Calculated properties

Compound & Space group & Case & Theory & Remark & Surface energy [J m-2] \\
\hline
Zr6N5O & C2/m, #12 & (010) surface, film 9.7 angstroms in thickness & BLYP & doubtful: it includes the strain energy of another functional's geometry & 2.47 \\
TiGe2 & P6222 & (11-20) surface, 10.6 Å film & DFT-LDA & - & 1.77 \\